When the (114) surface of Cs3Hg4 [Immm] is calculated with r2SCAN+rVV10 (remark: perhaps lowered by a distortion), the surface energy per unit area is 0.2 J m⁻².
When a neutral vacant O site in O12 Te1 W3 [P1] is calculated with DFT (r2SCAN), the vacancy-induced change in total magnetic moment is 0.00 Bohr magnetons.
We ran DFT (r2SCAN) on Pd1 Ti1 Zr1 [P4/nmm] (slab: large) (remark: −2.76 eV and −2.57 eV on other faces) and found that its OH adsorption energy using the regularized-restored SCAN (r²SCAN) functional is -1.964 eV.
When the (010) wurtz-kesterite Li₂ZnSnS₄ surface is calculated with r2SCAN+rVV10, the χ (semilocal DFT) is 3.82 eV and the ionization potential (semilocal DFT) is 6.53 eV.
When the (001) Ca1 Fe2 P2 surface [I4/mmm] is calculated with DFT (r2SCAN) (remark: on (001), next to Ca, Fe and P), the kinetic barrier to dissociative adsorption of N₂ gas with the r2SCAN meta-GGA is 2.55 eV, the Ea(N₂* dissociation, r2SCAN) is 2.88 eV, the ETS for N₂ dissociation in r2SCAN is 2.548 eV and the EFS(N₂ dissociation, adjacent fragments, r²SCAN) is 1.61 eV.
We ran DFT (r2SCAN) on the (210) alpha-magnesium hydride surface and found that its surface energy per unit area is 0.7 J m⁻².
When Mo5 O72 W1 Y36 [P1̄] is calculated with hybrid DFT (HSE06), the calculated band gap is 3.7 eV.
When the (-213) surface of Mn3MoS6 [P-1] is calculated with PET-MAD, on structures that it relaxed and DFT didn't (remark: on (−213), next to Mo and S), the Ea(H₂(g) dissociative adsorption, MLIP//MLIP) is 0.517 eV, the H₂ dissociation barrier from the adsorbed state, with energies and relaxed structures from a machine-learned interatomic potential is 0.86 eV, the ETS for H₂ dissociation (relaxed and evaluated with an ML potential) is 0.52 eV and the H₂ dissociation final-state energy EFS (adjacent fragments, ML potential energies and geometries) is 0.08 eV.
When the (111) Ge1 P1 Sc2 surface [Cmcm] is calculated with the study of adsorption in HSE06 (starting from r2SCAN's structures), the HSE06 adsorption energy of O is -1.06 eV, the HSE06 adsorption energy of S is -1.72 eV and the HSE06 adsorption energy of O relative to that of S is 0.66 eV.
When O12 Re1 Sc6 [R3̄] is calculated with r2SCAN+rVV10, the E_f is -3.5 eV atom⁻¹.
When Bi1 O48 Sr7 W16 [P1] is calculated with r2SCAN+U, the E_f is -2.4 eV atom⁻¹.
We ran r2SCAN+rVV10 on Na₅P₃O₁₀ (STPP) [C2/c] and found that its net magnetization is 0.0 μ_B/atom.
We ran r2SCAN+U on the (10-1) surface of β′-MoO3 [P21/c] (remark: perhaps lowered by a distortion) and found that its surface energy per unit area is 0.5 J m⁻².
When the (112) Fe1 Si1 Zr1 surface [Pnma] is calculated with r2SCAN+rVV10, the electron work function is 4.3 eV.
We ran DFT (r2SCAN) on the (101) Pd6 Sc1 Sn1 surface [P4/mmm] and found that its electron work function is 4.2 eV.
When the (100) Au1 O32 Pd23 Sr8 surface [I4̄m2] is calculated with DFT (r2SCAN), the surface energy per unit area is 1.9 J m⁻².